CsCl-type TiRu by PBEsol+DMFT => largest lasting moment of a d shell in the paramagnet 0.022 μB, largest instantaneous moment of a d shell 1.556 μB, mass enhancement of the quasiparticles 1.115
Cu₃PtNi₂ [P3m1] by PBEsol+DMFT => largest lasting moment of a d shell in the paramagnet 0.363 μB, largest instantaneous moment of a d shell 1.047 μB, mass enhancement of the quasiparticles 2.214
RuS2 [Pnnm] by PBEsol+DMFT => largest lasting moment of a d shell in the paramagnet 0.016 μB, largest instantaneous moment of a d shell 1.293 μB
VWB₄ [Immm] by PBEsol+DMFT => largest lasting moment of a d shell in the paramagnet 0.255 μB, largest instantaneous moment of a d shell 1.808 μB, mass enhancement of the quasiparticles 1.175
SnVS4 [R3m] by PBEsol+DMFT => largest lasting moment of a d shell in the paramagnet 0.655 μB, largest instantaneous moment of a d shell 1.863 μB, mass enhancement of the quasiparticles 1.578
Ti2WNbC4 [P4mm] by PBEsol+DMFT => largest lasting moment of a d shell in the paramagnet 0.067 μB, largest instantaneous moment of a d shell 1.644 μB, mass enhancement of the quasiparticles 1.041
Ni₆SnSb [P-6m2] by PBEsol+DMFT => largest lasting moment of a d shell in the paramagnet 0.089 μB, largest instantaneous moment of a d shell 0.981 μB, mass enhancement of the quasiparticles 1.500
MoNiRu [P-6m2], constrained to the MoNiCu lattice by PBEsol+DMFT => largest lasting moment of a d shell in the paramagnet 0.206 μB, largest instantaneous moment of a d shell 1.759 μB, mass enhancement of the quasiparticles 1.276
Sn₂TiS₃Se₃ [R3] by PBEsol+DMFT => largest lasting moment of a d shell in the paramagnet 0.001 μB, largest instantaneous moment of a d shell 1.426 μB
Ta2MnFeRu4 [I4/mmm] by PBEsol+DMFT => largest lasting moment of a d shell in the paramagnet 3.512 μB, largest instantaneous moment of a d shell 3.698 μB
α-Sr₂VO₄ [I4/mmm], +2% (001) biaxial strain by PBEsol+DMFT => largest lasting moment of a d shell in the paramagnet 0.738 μB, largest instantaneous moment of a d shell 1.574 μB, mass enhancement of the quasiparticles 2.192
V₃Si [P4/mmm] by PBEsol+DMFT => largest lasting moment of a d shell in the paramagnet 0.238 μB, largest instantaneous moment of a d shell 1.884 μB, mass enhancement of the quasiparticles 1.282
NbP₂ [C2/m], -0.5% (001) biaxial strain by PBEsol+DMFT => largest lasting moment of a d shell in the paramagnet 0.000 μB, largest instantaneous moment of a d shell 1.695 μB, mass enhancement of the quasiparticles 1.045
RuIr₃ [Cmmm] by PBEsol+DMFT => largest lasting moment of a d shell in the paramagnet 0.142 μB, largest instantaneous moment of a d shell 1.576 μB, mass enhancement of the quasiparticles 1.071
RuPtO₄ [Cmmm], pressure: 6 GPa by PBEsol+DMFT => largest lasting moment of a d shell in the paramagnet 1.208 μB, largest instantaneous moment of a d shell 1.815 μB
MnAl [Pm-3m], -0.8% (110) biaxial strain by PBEsol+DMFT => largest lasting moment of a d shell in the paramagnet 2.419 μB, largest instantaneous moment of a d shell 2.869 μB